Simulation summary

- Au3InSbBi [P21/m], neutral Sb vacancy, 24-atom cell: DFT (PBEsol) mean outward shift of the defect site's first shell of neighbours -0.041 Å, largest shift of a host atom 1.085 Å
- Cd6 S5 Te1 [Cm, #8], neutral v_S defect (site 5 of 5), 36 atoms per supercell: r2SCAN meta-GGA mean outward shift of the defect site's first shell of neighbours -0.237 Å, largest shift of a host atom 0.665 Å
- alpha-K3NiO2, neutral v_O defect, 24 atoms per supercell: r2SCAN meta-GGA mean outward shift of the defect site's first shell of neighbours 0.009 Å, largest shift of a host atom 0.777 Å
- Bi8 Ca4 Ni3 [P-4m2, #115], neutral v_Ni defect (site 3 of 3), 30 atoms per supercell: r2SCAN meta-GGA mean outward shift of the defect site's first shell of neighbours -0.360 Å, largest shift of a host atom 0.443 Å
- ScRuRh2B [P4/mmm], neutral Ru vacancy, 30-atom cell: r2SCAN meta-GGA mean outward shift of the defect site's first shell of neighbours -0.444 Å, largest shift of a host atom 0.444 Å
- Ca3Ag7Zn2 [C2/m], neutral Ag-on-Ca antisite (20-fold site), 36-atom cell: r2SCAN meta-GGA mean outward shift of the defect site's first shell of neighbours -0.087 Å, largest shift of a host atom 0.418 Å
- lithium strontium orthosilicate [I-42m, #121], neutral Si_Li defect, 32 atoms per supercell: r2SCAN meta-GGA mean outward shift of the defect site's first shell of neighbours 0.311 Å, largest shift of a host atom 0.883 Å
- Ca2 Cu1 N2 [I4/mmm, #139], neutral v_Ca defect, 25 atoms per supercell: r2SCAN meta-GGA mean outward shift of the defect site's first shell of neighbours 0.198 Å, largest shift of a host atom 0.204 Å
- Y8Si3PTe4 [R-3m], neutral Te vacancy (site 2 of 2), 32-atom cell: r2SCAN meta-GGA mean outward shift of the defect site's first shell of neighbours -0.024 Å, largest shift of a host atom 0.050 Å
- Ge2 Si5 [Cm, #8], neutral v_Ge defect (site 2 of 4), 42 atoms per supercell: r2SCAN meta-GGA mean outward shift of the defect site's first shell of neighbours -0.622 Å, largest shift of a host atom 2.256 Å
- TaWN [P3m1], neutral N vacancy, 27-atom cell: r2SCAN meta-GGA mean outward shift of the defect site's first shell of neighbours -0.085 Å, largest shift of a host atom 0.117 Å
- Ag1 Co4 Se8 [I-4m2, #119], neutral v_Se defect (3-fold site), 26 atoms per supercell: r2SCAN meta-GGA mean outward shift of the defect site's first shell of neighbours 0.158 Å, largest shift of a host atom 0.164 Å
- I1 Mo3 Se3 [R-3, #148], neutral v_I defect, 28 atoms per supercell: r2SCAN meta-GGA mean outward shift of the defect site's first shell of neighbours 0.061 Å, largest shift of a host atom 0.083 Å
- Hf1 S2 Se2 Ta1 [P3m1, #156], neutral Se_S defect (next to 3 Ta), 24 atoms per supercell: r2SCAN+D3(BJ) mean outward shift of the defect site's first shell of neighbours 0.042 Å, largest shift of a host atom 0.046 Å
- B1 Pt2 Rh4 Sc2 [I4/mmm, #139], neutral v_Pt defect, 36 atoms per supercell: r2SCAN meta-GGA mean outward shift of the defect site's first shell of neighbours -0.329 Å, largest shift of a host atom 0.329 Å
- W3VS5Se3 [Pm], neutral W-on-Se antisite (site 3 of 3), 24-atom cell: r2SCAN+rVV10 mean outward shift of the defect site's first shell of neighbours -0.072 Å, largest shift of a host atom 0.237 Å
- Au1 Bi1 Cs2 [Cmcm, #63], neutral Bi_Au defect, 32 atoms per supercell: DFT (PBEsol) mean outward shift of the defect site's first shell of neighbours -0.026 Å, largest shift of a host atom 0.878 Å
- full-Heusler CrCo2Ge, neutral v_Co defect, 32 atoms per supercell: r2SCAN meta-GGA mean outward shift of the defect site's first shell of neighbours -0.099 Å, largest shift of a host atom 0.141 Å
- InGa7N7As [Pm], neutral N vacancy (site 3 of 7), 32-atom cell: r2SCAN meta-GGA mean outward shift of the defect site's first shell of neighbours -0.120 Å, largest shift of a host atom 0.641 Å
- MnCoAl2 [Fm-3m], neutral Al vacancy, 32-atom cell: r2SCAN meta-GGA mean outward shift of the defect site's first shell of neighbours -0.326 Å, largest shift of a host atom 0.707 Å
- Co1 Ni2 Si2 Ti1 [P21/m, #11], neutral Ti_Si defect (7-fold site), 24 atoms per supercell: r2SCAN meta-GGA mean outward shift of the defect site's first shell of neighbours 0.153 Å, largest shift of a host atom 0.783 Å
- C8 Si5 Ti3 [Pm, #6], neutral v_Si defect (site 5 of 5), 32 atoms per supercell: r2SCAN meta-GGA (remark: doubtful: the cell, or its vacuum, may be too small for this result) mean outward shift of the defect site's first shell of neighbours 0.459 Å, largest shift of a host atom 0.532 Å
- H4 K1 Mg1 Rb1 [I4mm, #107], neutral v_K defect, 63 atoms per supercell: DFT (PBEsol) mean outward shift of the defect site's first shell of neighbours 0.143 Å, largest shift of a host atom 0.207 Å
- As2 Bi1 Se1 Y4 [P2/m, #10], neutral Se_As defect (site 2 of 2), 32 atoms per supercell: r2SCAN meta-GGA mean outward shift of the defect site's first shell of neighbours 0.049 Å, largest shift of a host atom 0.051 Å